Calculated properties

(100) germanium with a 2×1 dimer reconstruction and every dimer atom singly H-terminated, etch step (*Ge)2GeI2 → the surface without it + GeI2(g) (GeI2 leaving; once the site has reacted with 1 HI), 1.28 nm² cell
functional: RPBE//r2SCAN+rVV10
remark: r2SCAN+rVV10 missed its lab check on desorption
net energy change of the reaction ending in isolated products: 0.41 eV
desorption energy of the gas-phase product: -0.28 eV

CH2NH2(a) → CH2(a) + NH2(a), RuAl(110), Al/Ru termination
functional: r2SCAN+rVV10//rev-vdW-DF2
remark: not checked against measurements; the slab's lower magnetic state isn't used
ΔE_r (each adsorbed species calculated separately): -0.45 eV

hydroxylated α-cristobalite SiO2(101) (single silanols, 4.9 OH/nm²), reaction O-Ta(NMe2)4* → O-TaH(NMe2)3* + MeN=CH2 (β-hydride elimination; following O-H* + Ta(NMe2)5 → O-Ta(NMe2)4* + HNMe2; the grafted Ta is bonded to one O of the surface), 1.63 nm² cell
functional: HSE06-D3(BJ)//r2SCAN+rVV10 with a ωB97M-V cluster correction
remark: not checked against measurements
E(separated products) − E(initial state): 2.13 eV
reaction energy to the bound products, pre-desorption: 1.61 eV
desorption energy E_des of the gaseous product: 0.52 eV

step Ir(cyclo-CCH2CH2CHCHCH2CH2CH)* → Ir* + cyclo-CCH2CH2CHCHCH2CH2CH* on Ir(211) + 3.7 O/nm², 1.09 nm² cell
functional: optB88-vdW//rev-vdW-DF2
remark: this method puts whole depositions too far uphill
ΔE_r (each adsorbed species calculated separately): 1.07 eV

amorphous-phase In2O3, reaction In-O + HBr → In-Br + H-O of one molecule with one In-O bond, at one 2.24 Å bond picked as typical, with the attacked In bonded to 6 O, and the leaving O to 4 In at angles of 90°, 110° and 167° to the bond
functional: rev-vdW-DF2 on r2SCAN+rVV10 geometries
remark: the same calculation in r2SCAN+rVV10 missed its lab check on reaction energies; a learned potential made the glass; other bonds change too; the search is unsure in glasses with a metal; the molecule falls apart with no barrier; the energy may include a settling of the glass
reaction energy relative to the gas-phase molecule and the pristine glass (negative = exothermic): 2.34 eV

amorphous Si3N4 surface with 4.3 F/nm² and 4.3 NH/nm², etch step (*N)2(*NH)SiF + CHF3(g) → (*N)2SiF2 + *NH(CHF2) (CHF3 breaking the Si-N back bond (to *NH)), at the Si that starts bonded to F at 1.59, N at 1.69, N at 1.80 and N at 1.84 Å, whose 1.69 Å bond breaks, 1.16 nm² cell
functional: RPBE//r2SCAN+rVV10
remark: not checked against measurements; its edge-sharing tetrahedra may be unusually reactive; one patch of a glass that a learned potential made; one site of one small amorphous model; other bonds change too; the surface is metastable, as it has a lower form
reaction energy ΔE_r (product relative to isolated reactants): -2.19 eV

reaction HBr* → Br* + H* on Sc/Si-terminated ScSi(010) (axes c < a < b)
functional: RPBE//rev-vdW-DF2
remark: not checked against measurements
ΔE_r (each adsorbed species calculated separately): -2.63 eV

bare a-HfO2, etch step F2(g) → 2 F (together on 1 Hf), with the surface's Hf-O and O-O formed, and O-Hf parted (F2 breaking its F-F bond), 1.19 nm² cell
functional: ωB97M-V//r2SCAN+rVV10
remark: not checked against measurements; one patch of a glass that a learned potential made; other bonds change too
ΔE from the separated reactants to the product: -3.65 eV

the reaction SiHCl3* → SiCl3* + H* on Si/Ti-terminated Ti5Si3(0001)
functional: rev-vdW-DF2
remark: not checked against measurements; the program warned about an electronic state
ΔE_r (each adsorbed species calculated separately): -1.44 eV

phosphorus-doped oxide (PSG) with 1 P per 8 Si (Si32P4O74 cell), reaction P-O + H2S → P-SH + H-O of one molecule with one P-O bond, lowest found in a search over such bonds
functional: r2SCAN on r2SCAN+rVV10 geometries
remark: the same calculation in r2SCAN+rVV10 missed its lab check on reaction energies; the glass is a bond-switching model
reaction energy relative to the gas-phase molecule and the pristine glass (negative = exothermic): 0.14 eV

CH2OH* dissociation into CH2* + OH* on the silicon-terminated (210) surface of HfSi (b < c < a setting)
functional: RPBE//rev-vdW-DF2
remark: not checked against measurements
ΔE_r (each adsorbed species calculated separately): -1.57 eV

dissociation of adsorbed SiH3CH3 into adsorbed CH3 and SiH3 on the Co/Si-terminated CoSi(100) surface bearing 3.4 CO per nm², 1.17 nm² cell
functional: r2SCAN+rVV10//rev-vdW-DF2
remark: not checked against measurements; the slab's lower magnetic state isn't used
ΔE_r (each adsorbed species calculated separately): -0.23 eV

the reaction CF3CCHC(CF2)O* → CF2CCHC(CF2)O* + F* on Al/Cu-terminated θ-CuAl2(101)
functional: RPBE//rev-vdW-DF2
remark: not checked against measurements
ΔE_r (each adsorbed species calculated separately): -1.52 eV

monoclinic ZrO2 (001) surface without adsorbates, etch step *OH + *OH → *O + H2O(g) (H2O forming from OH and a neighbouring OH; once the site has reacted with 2 HCl), 1.07 nm² cell
functional: r2SCAN+rVV10
remark: not checked against measurements; the initial surface may have a lower form; the product is barely a minimum; the surface is metastable, as it has a lower form
E(adsorbed products) − E(reactants), before desorption: 1.25 eV

dissociation of Ta(NH2)I5* into Ta(NH2)I4* and I* on N-terminated ε-TaN(10-11)
functional: rev-vdW-DF2
remark: this method puts whole depositions too far uphill
ΔE_r (each adsorbed species calculated separately): -3.73 eV

reaction Ru(dmpd)2* → Ru(CH3C(CH)CHC(CH2)CH3)(dmpd)* + H* on Ru(0001), dmpd: 2,4-dimethylpentadienyl
functional: optB88-vdW//rev-vdW-DF2
remark: this method puts whole depositions too far uphill
ΔE_r (each adsorbed species calculated separately): -2.74 eV

AlH(CH3)2* → Al(CH3)2* + H* on F-precovered, Al-terminated Al3Ti(110) (15.0 F/nm²), 1.4 nm² cell
functional: r2SCAN+rVV10//rev-vdW-DF2
remark: this method puts whole depositions too far uphill; the surface itself rearranges; an adsorbed state may be short-lived; the layer has a lower arrangement that the search missed; may include a further rebuilding of the surface
ΔE_r (each adsorbed species calculated separately): -1.43 eV

Si(111) with a single hydrogen atom chemisorbed on each first-layer silicon atom, etch step (*Si)3SiI + I2(g) → (*Si)2SiI2 + *SiI (I2 breaking the Si-Si back bond), 1.15 nm² cell
functional: RPBE//r2SCAN+rVV10
remark: not checked against measurements; a ligand bridges two atoms, which the equation doesn't show; other bonds change too
reaction energy ΔE_r (product relative to isolated reactants): 2.78 eV

the reaction Hf(N(CH3)2)3(NH2)* → Hf(HN(CH3)2)(N(CH3)2)2(NH)* on Hf/N-terminated HfN(100)
functional: rev-vdW-DF2
remark: this method puts whole depositions too far uphill
ΔE_r (each adsorbed species calculated separately): 0.46 eV

CH3CHNHCH3(ads) → CH3CNHCH3(ads) + H(ads) on CoSi2(110) with mixed Co/Si termination
functional: RPBE//rev-vdW-DF2
remark: not checked against measurements
ΔE_r (each adsorbed species calculated separately): 0.59 eV

fragmentation of adsorbed COOH into CO and OH adspecies on Al-terminated Ni2Al3(10-11)
functional: r2SCAN+rVV10//rev-vdW-DF2
remark: not checked against measurements
ΔE_r (each adsorbed species calculated separately): -1.16 eV

the reaction SiH2Cl2* → SiHCl2* + H* on Si-terminated tetragonal WSi2(112) precovered with 4.0 N(CH3)2 per nm², 1.24 nm² cell
functional: rev-vdW-DF2
remark: not checked against measurements
ΔE_r (each adsorbed species calculated separately): -0.58 eV

F/Si0.5Ge0.5(100)-(2×1) at a coverage of one F on each dimer atom, etch step (*GeF)(*Si)2SiF + F2(g) → (*Si)2SiF2 + *GeF2 (F2 breaking the Si-Ge dimer bond), at the Si that starts bonded to F at 1.59, Si at 2.35, Si at 2.35 and Ge at 2.47 Å, whose 2.47 Å bond breaks, 1.22 nm² cell
functional: RPBE//r2SCAN+rVV10
remark: not checked against measurements; one random arrangement of the alloy
reaction energy ΔE_r (product relative to isolated reactants): -6.58 eV

amorphous-phase HfAl2O5, reaction Hf-O + NH3 → Hf-NH2 + H-O of one molecule with one Hf-O bond, at one 2.07 Å bond picked as typical, with the attacked Hf bonded to 7 O, and the leaving O to 1 Al and 2 Hf at angles of 109° and 114° to the bond
functional: rev-vdW-DF2 on r2SCAN+rVV10 geometries
remark: the same calculation in r2SCAN+rVV10 missed its lab check on reaction energies; a learned potential made the glass; other bonds change too; the search is unsure in glasses with a metal; the molecule splits at another bond first; the attacked bond doesn't fully break
reaction energy relative to the gas-phase molecule and the pristine glass (negative = exothermic): 2.14 eV